| Formula | Space group | Theory | V/N [Å^3/atom] |
|---|---|---|---|
| InZrS₃Cl | P2₁/m | r2SCAN+rVV10 | 23.7 |